Computed values

Compound & Symmetry & System & Functional & Remark & Result \\
\hline
ligand-exchange equilibrium [B(OH)3] + C6H6O2 ⇌ [B(C6H5O2)(OH)2] + H2O in water & - & ligand, in any protonation state: catecholate & r²SCAN-D4/SMD//B3LYP-D4 with no outer waters & not checked against measurements, and ωB97M-V/SMD's mean absolute error on binding constants is 8.1 log units & log K value for the reaction at 25 °C -4.8 \\
TaC & Fm-3m & random distribution of B on the C sublattice, 2.9 defects per 100 lattice sites, i.e. 6% of the C sublattice & PBEsol & - & closest B···B contact 3.14 angstrom; shortest B–C distance 3.14 angstrom; shortest B–Ta distance 2.23 angstrom; closest C···C contact 3.12 angstrom; shortest C–Ta distance 2.21 angstrom; closest Ta···Ta contact 3.12 angstrom \\
one Pt atom on free-standing monolayer 1H-MoS2 with two neighbouring S vacancies in the upper face & - & - & r²SCAN+rVV10 & this method missed its lab check & E_b at the lowest-energy site, relative to the free atom (positive = bound) 5.77 eV; saddle-point energy for passing through, measured from the free-atom limit -1.55 eV; energy of the Pt atom at its global minimum site, bulk Pt as reference 0.34 eV; ΔE_TS for passing through the sheet (ref. bulk Pt) 4.56 eV; energy at the most stable site relative to an adatom on the pristine sheet -2.66 eV; transition-state energy for passing through the sheet, relative to an adatom on the pristine sheet 1.56 eV \\
isolated neutral He–Pt atom pair & - & energy: CM frame, scattering: classical, potential: repulsive part, state: lowest found & scalar-relativistic LDA & not checked against measurements & momentum transfer cross-section σ_mt at a collision energy of 100 eV 1.65 Å²; momentum transfer cross-section σ_mt at a collision energy of 300 eV 0.906 Å²; momentum transfer cross-section σ_mt at a collision energy of 1000 eV 0.401 Å²; momentum transfer cross-section σ_mt at a collision energy of 3000 eV 0.161 Å² \\
antipolar orthorhombic (Pbca) HfO2 with Ce on 12.5% of the cation sites, with the dopants clustered on neighbouring sites & - & Hf28Ce4O64 supercell, zero stress & r²SCAN & - & pseudocubic lattice parameter, shortest axis 5.067 angstrom; intermediate-length cell edge in the pseudocubic setting 5.120 angstrom; longest pseudocubic lattice parameter 5.267 angstrom \\
gas-phase reaction AlH2F → AlHF + H & - & - & CCSD(T)//PBE0-D3(BJ) & not checked against measurements & enthalpy of bond dissociation at 298 K 355.8 kJ/mol \\
β-Ga2O3 (010), clean surface & - & ligand transfer O* + MoF6 → O-MoF5* + F*, which hands F to a top Ga atom (originally bonded to 3 O), 1.37 nm² supercell & RPBE//r²SCAN+rVV10 & not checked against measurements; a surface atom is also pulled from its site; the surface is metastable, as it has a lower form & E_a from the adsorbed state 0.79 eV \\
non-crystalline In–Ga–Zn oxide with [In]:[Ga]:[Zn] = 4:1:1 & - & In atom (with a share of the trapped electrons; neighbours O at 2.07, 2.11 and 2.16 Å; nearest metal In at 2.69 Å; 4.13 Å from the defect) at interstitial H (charge -1; as a hydroxyl; nearest metals In at 2.4 Å, In at 2.4 Å, In at 2.5 Å, In at 2.9 Å and Ga at 3.0 Å) & r²SCAN & a learned potential made the glass; metals trap two of the electrons, and in HSE06 such forms are almost never as stable as charge +1; includes a lasting rearrangement of the glass & n_s(defect) − n_s(no defect) within the same atom's sphere 0.10 \\
polar Pca2₁ HfO2 containing Y on 6.25% of cation sites together with compensating O-site vacancies on 1.56% of O sites & - & ε_biax = +1%, (111) film, one Hf30Y2O63 SQS, monodomain, axes: 1 long, 3 along P (P = 0 in fluorite) & PBEsol & not checked against measurements & e33 -1.16 C/m2; e31 -1.62 C/m2; e32 -1.38 C/m2; e15 -0.25 C/m2; e24 0.65 C/m2 \\
non-crystalline In–Ga–Zn oxide with [In]:[Ga]:[Zn] = 2:1:2 & - & O atom (bonded to 2 In and 1 Ga; 1.97 Å from the defect) at interstitial H (charge +1; as a hydroxyl; nearest metals Zn at 2.4 Å, Zn at 2.5 Å, In at 2.8 Å, Ga at 3.0 Å and In at 3.1 Å) & LAK on r²SCAN geometries & such values missed their lab check; a learned potential made the glass & ¹⁷O NMR quadrupolar coupling parameter C_Q 3.13 MHz \\
CH3NH* dissociation to CH3N* + H* over the Ru/Si-terminated CsCl-type RuSi(110) slab & - & - & optB88-vdW//rev-vdW-DF2 & the same calculation in rev-vdW-DF2 missed its lab check & E_TS − E_IS, with the adsorbed reactant as initial state 1.00 eV \\
MoO(OH)Br2* dissociation to MoO2Br2* + H* over the hexagonal MoSi2(10-11) surface with Si termination & - & - & harmonic transition-state theory on rev-vdW-DF2 & this method missed its lab check on barriers & log10 of the forward rate constant in s⁻¹ at 200 °C 7.6; log10 of the forward rate constant in s⁻¹ at 300 °C 8.5; log10 of the forward rate constant in s⁻¹ at 400 °C 9.2; base-10 logarithm of the per-site reverse rate constant in s⁻¹ at 300 °C and unit coverages 1.9 \\
bare Mo(110) slab & - & reaction Ru(EtCp)2 → C14H17Ru* + H* (by C-H scission; Ru(EtCp)2 = bis(ethylcyclopentadienyl)ruthenium) at a full inhibitor layer of bis(dimethylamino)dimethylsilane (bound by SiMe2(NMe2)2 → SiC6H17N2* + ½ H2; 2.0 per nm²), at a gas pressure of 10 Pa, in a 1.54 nm² simulation cell & transition-state theory on optB88-vdW//r²SCAN+rVV10 & not checked against measurements; an unconfirmed saddle; assumes that the H is carried off; the inhibitors move aside, over an unknown barrier; with estimated vibrations & log10 of the site-normalized net reaction rate in s⁻¹ at 150 °C, with competing channels neglected -1.1; log10 of the site-normalized net reaction rate in s⁻¹ at 250 °C, with competing channels neglected -1.2; log10 of the site-normalized net reaction rate in s⁻¹ at 350 °C, with competing channels neglected -1.2 \\
isolated neutral Te–Tl atom pair & - & positive sign corresponds to δ+ on Tl, lowest electronic state obtained & scalar-relativistic r²SCAN & - & net electric dipole at a pair distance of 1.5 Å -0.09 D; net electric dipole at a pair distance of 1.6 Å 0.16 D; net electric dipole at a pair distance of 1.8 Å 0.67 D; net electric dipole at a pair distance of 2 Å 1.27 D; net electric dipole at a pair distance of 2.2 Å 1.95 D; net electric dipole at a pair distance of 2.4 Å 2.68 D \\
bare TiN(100) & - & F atom (in F5Mo; bonded to Mo) of the adsorbed product of the step MoF6 → MoF5* + F*, coverage 0.86 per nm² & r²SCAN on r²SCAN+rVV10 geometries & the program warned about the relaxation's electronic state; may be in another magnetic state; the product may have lower forms & F Bader charge (ground state) -0.62 e \\
reaction SnCl3(NiPr2)(g) → SnCl2(NiPr2)(g) + Cl(g) & - & - & ωB97M-V//ωB97X-D3(BJ) & not checked against measurements & bond dissociation energy D_0 3.35 eV \\
Ce-doped antipolar orthorhombic Pbca ZrO2 with 6.25% of the cation sites occupied by Ce & - & coherent with the (111) plane of the polar phase at -3% biaxial strain, in its own most stable orientation, one SQS supercell (Zr30Ce2O64) & LDA & not checked against measurements & total energy relative to the ferroelectric orthorhombic (Pca2_1) film -10.6 meV per formula unit \\
pristine monoclinic HfO2(001) & - & N atom (bonded to 2 H and C, and to Hf of the surface; donating an H bond to O) of intact adsorbed aniline, at a coverage of 0.95/nm² & r²SCAN+rVV10 & the surface is metastable, as it has a lower form & d(N–H) 1.02 angstrom; d(N–C) 1.44 angstrom; interatomic distance of the N-Hf bond (adsorbate to substrate) 2.37 angstrom; r(H···O) as hydrogen-bond donor 2.15 angstrom; z − z(top heavy atom of the adsorbate-free surface) 1.2 angstrom \\
acetylacetone enol adsorbed on a bare Cu(100) slab & - & molecular adsorption, coverage 0.99 nm⁻² & r²SCAN+rVV10 & - & net Bader charge of the adsorbate -0.63 e; work function shift upon adsorption -0.69 eV \\
gaseous Si5H12 & - & - & PBE0-D3(BJ) & - & molecular dipole moment 0.01 D; highest occupied molecular orbital eigenvalue, ε_HOMO -8.01 eV; theoretical energy difference between the LUMO and the HOMO 7.59 eV; ZPVE 263.5 kJ/mol; molar entropy under standard conditions of pressure, 298 K 445 J/(mol K); harmonic IR peak position of the most intense band 853 cm^-1 \\
gas-phase dissociative ionization e⁻ + AlH3(py) → AlH3⁺ + pyridine + 2 e⁻ & - & py: pyridine & PBE0-D3(BJ)//ωB97X-D3(BJ) & not checked against measurements & thermochemical threshold at 0 K 11.51 eV \\
α-quartz GeO2 & P3121 & interstitial Ti & DD-RSH-CAM & - & nearest-neighbor Ti-O distance (charge state +4) 1.66 angstrom; nearest-neighbor Ti-O distance (charge state +3) 1.75 angstrom; nearest-neighbor Ti-O distance (charge state +1) 1.76 angstrom; nearest-neighbor Ti-O distance (charge state 0) 1.74 angstrom \\
12.5 cat.% Gd + 6.25 cat.% Ge co-doped tetragonal ZrO2 (P42/nmc) with compensating O vacancies on 3.12% of O sites & - & no applied stress, one SQS realization with cell contents Zr26Gd4Ge2O62 & PBEsol & not checked against measurements; the tetragonal cell is distorted, and is tetragonal only on average & mean electronic dielectric constant 5.34 \\
TaCoB2 & Pnma & crystal structure from r2SCAN, cell edges b, a, c in order of increasing length & PBEsol & - & ballistic conductance per unit area across the (111) plane 0.284 ×10¹⁵ S/m² \\
a-Si3N4 with 4.3 NH2/nm² and 4.3 NH/nm² & - & reaction N-H* + Ru(EtCp)2 → N-Ru(EtCp)* + EtCpH (Ru(EtCp)2 = bis(ethylcyclopentadienyl)ruthenium) at a full inhibitor layer of HCOOH (bound by HCOOH + NH2* → CHO2* + NH3; 4.3 per nm²), less one molecule per cell,, at a gas pressure of 10 Pa, in a 1.16 nm² simulation cell & transition-state theory on rev-vdW-DF2//r²SCAN+rVV10 & not checked against measurements; its edge-sharing tetrahedra may be unusually reactive; one patch of a glass that a learned potential made; the separated products may be too high; the slab has a lower form; with estimated vibrations & Arrhenius activation energy for product desorption into the gas phase at 250 °C 1.25 eV; log10 k_des (k_des in s⁻¹) for the gaseous product at 250 °C 6.4 \\
amorphous Al2O3 with 7.2 OH per nm² & - & dicarbonyl(methylcyclopentadienyl)(nitrosyl)molybdenum adsorbed on a full inhibitor layer of acetylacetone (enol) (bound by Hacac + OH* → C5H7O2* + H2O; 3.6 per nm²), 1.11 nm² cell, gas at 10 Pa & transition-state theory on HSE06-D3(BJ)//r²SCAN+rVV10 & not checked against measurements; one patch of a glass that a learned potential made; the slab has a lower form; with estimated vibrations & log10 θ_eq of the intact molecule at 250 °C, neglecting reactions -8.5 \\
acac* → CH3CCHC(CH3)O* + O* step on the Al/Rh-terminated (110) facet of RhAl & - & acac: acetylacetonate & RPBE//rev-vdW-DF2 & not checked against measurements & energy of reaction with all species adsorbed separately -0.15 eV \\
N substituting for one Si atom at a depth of 3.0 Å in Co/Si-terminated CoSi(100) & - & optimized geometry has N off its nominal site & BEEF-vdW on rescaled rev-vdW-DF2 geometries & the same calculation in rev-vdW-DF2 missed its lab check on pure metals; the clean slab may be magnetic; run without spin, though it may be magnetic & ΔE for host + NH3(g) → host with N in place of one Si + 3/2 H2(g) + Si(s) 4.26 eV \\
IrAl & Pm-3m & Cl at a vacancy trap on the Al sublattice, Cl adjacent to 8 Ir and 6 Al & RPBE on rescaled r²SCAN geometries & not checked against measurements; the real crystal is probably full of vacancies, unlike this ideal one; the small cell strains the interstitial, raising its energy & vacancy trapping energy of interstitial chlorine neglecting zero-point energy (positive when trapping is favorable) 3.84 eV; trapping energy of interstitial chlorine at the vacancy (positive if trapping is favourable, including r2SCAN zero-point energy) 3.88 eV \\
gas-phase reaction Si(CH3)3(N(CH3)2) + Si(NH2)4 → Si(CH3)3(NHSi(NH2)3) + HN(CH3)2 & - & second reactant: a molecular model of an amino group; surface modeled: silicon nitride & r²SCAN-D4//ωB97X-D3(BJ) & not checked against measurements & 298 K reaction enthalpy -14.3 kJ/mol \\
rutile SnO2 & P4_2/mnm & point defect Fe(Sn), charge +1, spin 3/2, about D2h symmetry, nucleus: Sn with 6 O at 2.06 to 2.08 Å, 5.74 Å from the atom with the most spin, mean of 8 alike & DD-PBE0 on HSE06 geometries & the ground state is unsure; the isotropic part lacks core polarization & a_iso(¹¹⁹Sn) -3.15 MHz; anisotropic ¹¹⁹Sn hyperfine coupling constant b (A∥ = a + 2b) -0.12 MHz \\
Rh(O)H⁺ → O⁺ + RhH in the gas phase & - & - & ωB97M-V//ωB97X-D3(BJ) & not checked against measurements & energy change on dissociation at 0 K 8.18 eV \\